Simulation summary

Task: estimate the ωB97X-D3(BJ) result for gaseous SnH(OMe)3⁺ (doublet, cation of: hydridotrimethoxotin).
Answer: Sn-H distance (center to ligand) 1.675 Å, shortest Sn-O distance (center to ligand) 1.904 Å, longest Sn-O distance (center to ligand) 2.201 Å, smallest H-Sn-O angle 99 degrees, largest H-Sn-O angle 126 degrees and smallest O-Sn-O angle 96 degrees

Q: What does ωB97X-D3(BJ) give for gaseous SnH2(NHMe2) (name: (dimethylamine)dihydridotin)?
A: The Sn-H distance (center to ligand) is 1.775 Å, the Sn-N distance is 2.341 Å, the H-Sn-H angle is 93 degrees and the H-Sn-N angle is 85 degrees.

Q: What does ωB97X-D3(BJ) give for gaseous SnHEt2 (name: diethylhydridotin)?
A: The Sn-H distance (center to ligand) is 1.731 Å, the Sn-C distance (center to ligand) is 2.159 Å, the C-Sn-C angle is 107 degrees and the C-Sn-H angle is 108 degrees.

Q: What does PBE0-D3(BJ) give for gaseous SnH3(iPr)?
A: The Sn-H distance (centre to ligand) is 1.713 Å, the Sn-C distance (centre to ligand) is 2.163 Å, the intrinsic atomic orbital charge on the central Sn is 0.66 e and the Bader charge on the central Sn is 1.41 e.

Task: estimate the PBE0-D3(BJ) result for gaseous SnH3(nPr).
Answer: Sn-H distance (centre to ligand) 1.712 Å, Sn-C distance (centre to ligand) 2.149 Å, intrinsic atomic orbital charge on the central Sn 0.68 e and Bader charge on the central Sn 1.42 e

Q: What does PBE0-D3(BJ) give for gaseous SnH3(NCO)?
A: The Sn-H distance (centre to ligand) is 1.700 Å, the Sn-N distance (centre to ligand) is 2.025 Å, the intrinsic atomic orbital charge on the central Sn is 0.91 e and the Bader charge on the central Sn is 1.66 e.

Task: estimate the ωB97X-D3(BJ) result for gaseous SnH2Me⁻ (singlet, anion of: dihydrido(methyl)tin).
Answer: Sn-H distance (center to ligand) 1.798 Å, Sn-C distance 2.236 Å, C-Sn-H angle 95 degrees and H-Sn-H angle 93 degrees

Task: estimate the PBE0-D3(BJ) result for gaseous SnHCl3.
Answer: Sn-H distance (centre to ligand) 1.694 Å, Sn-Cl distance (centre to ligand) 2.302 Å, intrinsic atomic orbital charge on the central Sn 1.18 e and Bader charge on the central Sn 1.91 e

Task: estimate the ωB97X-D3(BJ) result for gaseous SnH2I⁺ (singlet, cation of: dihydridoiodotin).
Answer: Sn-H distance (center to ligand) 1.679 Å, Sn-I distance 2.530 Å, H-Sn-H angle 123 degrees and H-Sn-I angle 118 degrees